First-principles data

formula	space group	case	method	remark	result
titanium disilicide	Cmcm, #63	Ta_i	PBEsol on r²SCAN geometries	not checked against measurements; it pushes an atom of Ti off its site	E_sol(Ta) vs. bulk Ta 4.83 eV
NbC	Fm-3m	interstitial Ag	r²SCAN	not checked against measurements; it pushes an atom of C off its site	E_sol(Ag) vs. bulk Ag 8.97 eV
Ta4N3	I4/mmm	Mn on N's site, vacancy-ordered rock-salt structure, the lowest of the inequivalent sites	PBEsol on r²SCAN geometries	not checked against measurements	E_sol(Mn) vs. bulk Mn and N2 6.53 eV
non-crystalline GeS2	-	one H2O molecule, deepest energy well in a single cell, centered 2.44 Å from the closest atom of the undisturbed matrix, with a closest contact of 1.91 Å between O and Ge	rev-vdW-DF2 on r²SCAN+rVV10 geometries	not checked against measurements; a learned potential made the glass; bonds of the glass change	binding energy of the dissolved species in the host (free gas as zero, negative if bound) -0.47 eV
molybdenum monophosphide	P-6m2, #187	Au_P	r²SCAN	not checked against measurements	solution energy of Au relative to bulk Au and bulk P 3.63 eV
niobium(III) nitride	P-6m2, #187	Na_i	r²SCAN	not checked against measurements; a structure wasn't relaxed in its final electronic state	E_sol(Na) vs. bulk Na 9.82 eV
Ti2AlC	P6_3/mmc, #194	Fe_Ti	RPBE on r²SCAN geometries	not checked against measurements	solution energy of Fe relative to bulk Fe and bulk Ti 1.89 eV
hafnium(IV) carbide	Fm-3m, #225	Pd_C, chemical potentials bounded by the elemental phases or spontaneous vacancy formation, competing compounds not considered	optB86b-vdW on r²SCAN geometries	not checked against measurements	solution energy of Pd under Hf-rich conditions, relative to bulk Pd 2.61 eV; solution energy of Pd under C-rich conditions, relative to bulk Pd 4.02 eV
ruthenium monoaluminide	Pm-3m, #221	Nb_Al	r²SCAN	not checked against measurements	solution energy of Nb relative to bulk Nb and bulk Al -0.23 eV
cobalt disilicide	Fm-3m, #225	Sb_Si	PBEsol on r²SCAN geometries	not checked against measurements	solution energy of Sb relative to bulk Sb and bulk Si 1.72 eV
rhodium monosilicide	Pnma, #62	Y_Rh, chemical potentials bounded by the elemental phases or spontaneous vacancy formation, competing compounds not considered	PBEsol on r²SCAN geometries	not checked against measurements; may not be converged with the cell's size	solution energy of Y under Rh-rich conditions, relative to bulk Y 2.68 eV; solution energy of Y under Si-rich conditions, relative to bulk Y 0.91 eV
non-crystalline LaAlO3	-	one H2 molecule, deepest energy well in a single cell, centered 2.38 Å from the closest atom of the undisturbed matrix, with a closest contact of 2.18 Å between H and O	PBE0-D3(BJ) on r²SCAN+rVV10 geometries	not checked against measurements; a learned potential made the glass; a lower site may be missing	binding energy of the dissolved species in the host (free gas as zero, negative if bound) -0.01 eV
dipalladium silicide	P-62m, #189	Be_Pd, lowest of the nonequivalent sites, elemental-reference or zero-vacancy-energy bounds for the rich limits, equilibrium with other compounds disregarded	PBEsol on r²SCAN geometries	not checked against measurements	solution energy of Be under Pd-rich conditions, relative to bulk Be 1.13 eV; solution energy of Be under Si-rich conditions, relative to bulk Be -0.02 eV
W	Pm-3n	Si on W's site, the lowest of the inequivalent sites	PBEsol on r²SCAN geometries	not checked against measurements	E_sol(Si) vs. bulk Si -0.05 eV
single interstitial Ag atom in a-ZrSiO4	-	net charge +1, Fermi energy at midgap, cell average over ground-state sites	r²SCAN	not checked against measurements; a learned potential made the glass	solution energy with bulk silver as the reference state 0.38 eV; solution energy relative to a free Ag atom -2.49 eV
ruthenium monosilicide	Pm-3m, #221	Cr_Ru, chemical potentials bounded by the elemental phases or spontaneous vacancy formation, competing compounds not considered	RPBE on r²SCAN geometries	not checked against measurements; may not be converged with the cell's size	solution energy of Cr under Ru-rich conditions, relative to bulk Cr 0.12 eV; solution energy of Cr under Si-rich conditions, relative to bulk Cr -0.35 eV
OsAl	Pm-3m	Sc on Os's site	r²SCAN	not checked against measurements	solution energy of Sc relative to bulk Sc and bulk Os 0.11 eV
nickel monoaluminide	Pm-3m, #221	Ca_Al, chemical potentials bounded by the elemental phases or spontaneous vacancy formation, competing compounds not considered	RPBE on r²SCAN geometries	not checked against measurements	solution energy of Ca under Ni-rich conditions, relative to bulk Ca 1.38 eV; solution energy of Ca under Al-rich conditions, relative to bulk Ca 2.42 eV
niobium subnitride	P-31m, #162	Hf_Nb	RPBE on r²SCAN geometries	not checked against measurements	solution energy of Hf relative to bulk Hf and bulk Nb -0.52 eV
nickel monosilicide	Pnma, #62	Br_i, Br replaces Si, displaced Si sits on a Ni site, displaced Ni goes off-lattice (lowest-energy site), 6 Ni/3 Si neighbours, vs. gas-phase Br2	r²SCAN+rVV10 on rescaled r²SCAN geometries	not checked against measurements; the small cell strains the interstitial, raising its energy	energy of solution ΔE_sol (ZPE not included) 5.37 eV; solution energy including r2SCAN zero-point energy 5.39 eV
TiAlN2	I4_1/amd, #141	P_i, minimum-energy configuration, P uptake from P2 gas	PBEsol on rescaled r²SCAN geometries	not checked against measurements; the small cell strains the interstitial, raising its energy	energy of solution ΔE_sol (ZPE not included) 6.28 eV; solution energy including r2SCAN zero-point energy 6.35 eV
tantalum(IV) carbide	Fm-3m, #225	Os_i	PBEsol on r²SCAN geometries	not checked against measurements	E_sol(Os) vs. bulk Os 10.34 eV
ZrSi2	Cmcm	Ar trapped at a vacancy of Zr, Ar next to 10 Si, including the vacancy's formation, Ar taken from Ar gas, removed Zr referred to the pure element	PBEsol on rescaled r²SCAN geometries	not checked against measurements	energy of solution ΔE_sol (ZPE not included) 8.17 eV; solution energy including r2SCAN zero-point energy 8.22 eV
platinum dialuminide	Fm-3m, #225	P_i, energetically preferred kick-out site, P on the Pt site with the Pt atom pushed off-lattice, P coordinated by 8 Al, PH3 as P source, H2 as by-product	r²SCAN+rVV10 on rescaled r²SCAN geometries	not checked against measurements; the lowest interstitial has a host atom off its site, which may take a high barrier to reach; in the undisturbed crystal it would dissolve less, bind to vacancies much more strongly and perhaps move faster	energy of solution ΔE_sol (ZPE not included) -0.18 eV; solution energy including r2SCAN zero-point energy -0.38 eV